Simulation summary

At the HSEsol level, Rb2AuRhCl6 in Fm-3m shows a net spin moment of 0.0 μB per atom.
At the r2SCAN+U level, the lithium manganese gallium fluoride LiMnGaF₇ in No. 2 shows a volume per atom of 11 Å3/atom.
According to HSEsol, BeSe in P63mc has a volume per atom of 17 Å3/atom.
According to r2SCAN, the strontium palladium oxide SrPd₂O₄ in No. 88 has a density ρ of 6.52 g cm⁻³, an energy relative to the most stable decomposition products of 48 meV per atom, a crystal binding energy relative to isolated atoms of 4.36 eV atom⁻¹ and a density of states at the Fermi level of 0.34 per eV per atom.